Simulation summary

| Compound | Symmetry | Case | Method | Remark | Result |
|---|---|---|---|---|---|
| BF<sub>3</sub> adsorbate on Ru(0001) | - | - | r2SCAN+rVV10//rev-vdW-DF2 | the same calculation in rev-vdW-DF2 missed its lab check | adsorption energy E<sub>ads</sub> (negative = bound) -0.32 eV; formation energy taking HF(g), BH<sub>3</sub>(g) and H<sub>2</sub>(g) as reference states -4.61 eV |
| stack of two MoSSe monolayers with opposing dipoles (Se-Mo-S/S-Mo-Se) in the AbA BcB arrangement | - | sites lettered from the bottom, anions in capitals | DFT (LDA) | not checked against measurements | interlayer spacing d (between the facing atomic planes) 2.843 angstrom; electrostatic potential difference (vacuum above minus vacuum below) -101.0 mV; interlayer shear frequency ω<sub>S</sub> in the rigid-layer model 23.2 cm⁻¹; layer-breathing phonon frequency with the layers treated as rigid 34.9 cm⁻¹; valence band splitting at the K point (top two bands) 106 meV; average electrostatic potential at the top-layer atoms relative to the bottom-layer atoms -98.4 mV |
| Y-substituted polar orthorhombic Hf<sub>0.5</sub>Zr<sub>0.5</sub>O<sub>2</sub> with Y on 6.25% of cation sites, having compensating vacancies on 1.56% and uncompensated vacancies on 3.12% of its O sites | - | stress-free, one quasi-random Hf15Zr15Y2O61 cell, uniform polarization reversal with the polar and spacer layers swapping roles | DFT-PBEsol | not checked against measurements; the saddle didn't fully converge; an electronic state is unsure | transition-state energy for polarization switching, relative to the initial polar state 38.4 meV per formula unit |
| m-hafnium dioxide | - | Ir<sub>Hf</sub>, net spin 1 μB at charge -2 and 0 μB at charge -3 | DFT-r2SCAN | one charge is never the lowest (negative U); such energies were too low in their lab check | E<sub>em</sub>^vert (e⁻ capture, initial q = -2) 0.42 eV; vertical optical ionization energy, electron to the conduction band, initial charge state -3 2.13 eV |
| CsCl-type ScAl(110) under a thin melt-quenched SiO2 layer | - | layer of 40 atoms per nm², mean of 2 samples, 128 Å² surface cell | r2SCAN + Boltzmann transport | this method missed its lab check on pure metals; a learned potential made the layer; the bare face reconstructs in this cell | diffuse scattering fraction 1 - p (0 for specular scattering) 0.423; surface-scattering contribution to the resistivity–thickness product per surface, thick-film limit, averaged over current directions 15.94 μΩ cm nm; one surface's contribution to (ρ − ρ<sub>0</sub>)d in a thick film with current along [001] 14.71 μΩ cm nm; one surface's contribution to (ρ − ρ<sub>0</sub>)d in a thick film with current along [1-10] 17.13 μΩ cm nm |
| H<sub>2</sub> adsorbed on Mo(110) already carrying 8.9 Cl adatoms per square nanometre | - | 1.12 nm² cell | r2SCAN+rVV10//rev-vdW-DF2 | the same calculation in rev-vdW-DF2 missed its lab check on clean surfaces | adsorption energy E<sub>ads</sub> (negative = bound) -0.05 eV |
| gaseous MoSCl | - | name: chlorosulfidomolybdenum | binary-encounter-Bethe (BEB) theory on Hartree-Fock orbitals with an ωB97M-V threshold | not checked against measurements; Hartree-Fock's electronic state may differ from DFT's | Maxwellian electron-impact ionization rate coefficient at T<sub>e</sub> = 2 eV 3.9e-16 m³/s; Maxwellian electron-impact ionization rate coefficient at T<sub>e</sub> = 3 eV 3e-15 m³/s; Maxwellian electron-impact ionization rate coefficient at T<sub>e</sub> = 5 eV 1.8e-14 m³/s; Maxwellian electron-impact ionization rate coefficient at T<sub>e</sub> = 10 eV 8.8e-14 m³/s |
| gas-phase electron-impact dissociative ionization e + WOCl<sub>4</sub>(C<sub>2</sub>H<sub>4</sub>) → WCl<sub>4</sub>(C<sub>2</sub>H<sub>4</sub>)⁺ + O + 2e | - | - | PBE0-D3(BJ)//ωB97X-D3(BJ) | not checked against measurements | thermochemical onset at 0 K 13.55 eV |
| hydroxylated (101) surface of α-cristobalite SiO<sub>2</sub> with 4.9 single silanol groups nm⁻² | - | etch step (*O)2SiF2 + HF(g) + H2O(g) → (*O)SiF3 + *OH + H2O(g) (HF breaking the Si-O back bond, with H2O as the proton's relay; once the site has reacted with 1 HF), 1.63 nm² cell | rev-vdW-DF2//r2SCAN+rVV10 | r2SCAN+rVV10 missed its lab check on barriers; the saddle may be that of another motion | E(TS) − E(adsorbed state) 0.90 eV; apparent activation barrier relative to the separated reactants -0.33 eV; reverse barrier from the adsorbed products 0.57 eV; E<sub>a</sub>,overall (largest rise from any state to a later one, incl. desorption) 0.93 eV |
| gas-phase reaction WF6(OH2) → WF6 + H2O | - | - | PBE0-D3(BJ) | this method missed its lab check; a ligand is only loosely held | bond-breaking enthalpy at 298 K 2.6 kJ mol⁻¹; molar reaction entropy Δ_rS_m at 298 K and 1 bar 60 J/(mol K) |
| gaseous TiEtCl3⁺ | - | doublet, cation of: trichloro(ethyl)titanium | ωB97X-D3(BJ) | - | Ti Hirshfeld charge 0.54 e; ethyl ligand charge (Hirshfeld) 0.45 e; q<sub>Hirshfeld</sub> per Cl atom 0.00 e; Hirshfeld spin population on the Ti atom 0.30; Hirshfeld ρ<sub>spin</sub>(C₂H₅) 0.72; integrated spin density on each Cl atom (Hirshfeld partitioning) -0.01 |
| gaseous PdF2 | - | name: palladium difluoride | CCSD(T)//ωB97X-D3(BJ) | not checked against measurements; a ground state's spin is unsure | ionization energy without geometry relaxation 11.74 eV; adiabatic ionisation potential (AIP) 11.56 eV; EA (vertical) 3.27 eV; adiabatic electron affinity 3.52 eV |
| niobium mononitride | P-6m2 | Si<sub>i</sub> diffusion | PBEsol on r2SCAN geometries | not checked against measurements | migration barrier within the (001) plane 1.90 eV; upper bound on the migration barrier for three-dimensional diffusion 2.95 eV; transition-state solution energy of Si, highest saddle, vs. elemental bulk Si 10.01 eV |
| La-substituted polar orthorhombic Hf<sub>0.5</sub>Zr<sub>0.5</sub>O<sub>2</sub> with La on 6.25% of cation sites and 1.56% of the O sites vacant to compensate it | - | stress-free, one quasi-random Hf15Zr15La2O63 cell, uniform polarization reversal with oxygen crossing the cation planes, through Pbcm | r2SCAN+rVV10 | - | mean displacement of the anion sublattice relative to the cation sublattice 0.697 angstrom; average dynamical charge per anion along the switching path -2.03 e |
| amorphous InZnO_x (In/Zn = 5/1) | - | In atom (with a share of the trapped electrons; neighbours O at 2.15, 2.17, 2.24, 2.24 and 2.62 Å; nearest metal In at 2.76 Å; 2.96 Å from the defect) at interstitial H (charge -1; as a hydroxyl; nearest metals In at 2.5 Å, In at 2.6 Å, In at 2.6 Å, In at 2.7 Å and In at 3.0 Å) | LAK on r2SCAN geometries | such values missed their lab check, which had only other elements; a learned potential made the glass; it may ionize in a larger cell; metals trap two of the electrons, and in HSE06 such forms are almost never as stable as charge +1; includes a lasting rearrangement of the glass | quadrupole coupling constant C_Q of ¹¹⁵In 278 MHz; quadrupolar asymmetry 0.57 |
| complex of one oxygen vacancy and 2 hydrogen atoms near the a-HfO<sub>2</sub>/a-InGaZn<sub>4</sub>O<sub>7</sub> interface | - | 6.7 Å into the amorphous InGaZn4O7 from interface 1 | DFT-r2SCAN | one site in one model; one charge is only metastable; the glass itself may hold the carrier; the passivant doesn't stay bonded at the defect; includes a wider rearrangement of the stack; the same calculation in HSE06 missed its lab check | defect level (+4/+2) above E<sub>V</sub> of a-InGaZn<sub>4</sub>O<sub>7</sub> 1.56 eV |